First-principles data

HSE06 ΔSCF on r2SCAN+rVV10 geometries run on hydroxylated anatase TiO₂ (001) facet with 4.7 singly coordinated OH groups per nm², surface Ti atom (bonded to 6 O; 1.5 Å below the adsorbate-free surface's top heavy atom) beside reacted NF3 (split into NO (with O from the slab, with no bond to the surface) and 3 × F (on Ti)), adsorption density 0.78 nm⁻² (remark: its lab check passed, but had no case like this; the real surface's full reconstruction is left out; other products may be lower; less sure for a transition metal in a compound) finished: ΔE_B(Ti 2p3/2) relative to the substrate line = -0.12 eV
RPBE ΔSCF on r2SCAN+rVV10 geometries run on clean TiN(100) slab, surface Ti atom (bonded to 5 N, and to C of the adsorbate; 0.1 Å above the adsorbate-free surface's top heavy atom) beside the adsorbed product of the step AlEt3 → AlEt2* + Et*, adsorption density 0.86 nm⁻² (remark: its lab check passed, but had no case like this; the product may have lower forms) finished: ΔE_B(Ti 2p3/2) relative to the substrate line = 0.24 eV